Si4GeC3 in P-43m, +0.8% biaxial strain in the (001) plane | optB88-vdW (remark: doubtful: the result may have an error that comes from the set-up or the analysis; without LO-TO splitting) | top zone-centre optical mode 663 1/cm